DFT results

With SevenNet-l3i5 (machine-learned potential), we obtain for a nitrogen-for-sulfur substitution (4-fold site) in Pd3S8 in R-3 (1 in 24) a substitutional energy of 1.76 eV.

Calculations on an indium-for-tin substitution in Zn2SnGeAs4 in I-4 (1 in 5) with OFR2 (remark: doubtful: it includes the strain energy of another functional's geometry) yield a substitutional energy of 0.03 eV.

Calculations on a bromine-for-tellurium substitution in PdTeI in P4_2/mmc (1 in 8) with optPBE-vdW yield a substitutional energy of -0.10 eV.

With PBEsol, we obtain for a palladium-for-aluminum substitution in rhombohedral lanthanum aluminate in R-3c (1 in 8) a substitutional energy of 8.40 eV.

Calculations on an arsenic-for-sulfur substitution (next to 1 In, 2 Mg and 1 Sc) in MgScInS4 in Imma (1 in 16) with r2SCAN yield a substitutional energy of 2.90 eV.

Calculations on a sodium-for-scandium substitution in thortveitite (scandium disilicate) in C2/m (1 in 6) with PET-OMat-S (machine-learned potential) yield a substitutional energy of 8.25 eV.

With r2SCAN+rVV10, we obtain for a calcium-for-scandium substitution in Sc2CrSbO8 in Cmmm (1 in 8) a substitutional energy of 4.22 eV.

Calculations on a nickel-for-aluminum substitution in ordered Ga0.75Al0.25Sb in Pm (1 in 4) with HSE06 (remark: doubtful: the cell isn't fully relaxed) yield a substitutional energy of 1.31 eV.

With PBEsol, we obtain for a tin-for-antimony substitution (site 4 of 6) in a sheet of Sb2SSeTe (1 in 18) a substitutional energy of -0.03 eV.

Calculations on a carbon-for-nitrogen substitution (next to 2 Hf and 4 Zr) in Hf2Zr2N3 in P-1 (1 in 12) with MACE-MPA-0 (machine-learned potential) yield a substitutional energy of 1.56 eV.

With PBEsol, we obtain for a nitrogen-for-oxygen substitution (next to 1 Mg and 3 Sn) in MgSnO2 in Ama2 (1 in 16) a substitutional energy of 4.25 eV.

Calculations on a strontium-for-barium substitution in Ba2BiTaO6 in C2/m (1 in 8) with PET-OMat-S+D3(BJ) (machine-learned potential) yield a substitutional energy of 0.02 eV.

Calculations on a cadmium-for-indium substitution in Y2ScInN4 in C2/m (1 in 4) with HSE06 yield a substitutional energy of 2.08 eV.

With HSE06, we obtain for a boron-for-nickel substitution in Fe2Co3Pt2Ni in C2 (1 in 4) (remark: doubtful: it includes the strain energy of another functional's geometry) a substitutional energy of 0.90 eV.

Calculations on an indium-for-aluminum substitution in UNi4Al in F-43m (1 in 4) with r2SCAN+SOC yield a substitutional energy of 0.66 eV.

Calculations on a mercury-for-indium substitution in In2S2Se in C2/c (1 in 12) with r2SCAN+SOC (remark: doubtful: it includes the strain energy of another functional's geometry) yield a substitutional energy of 2.44 eV.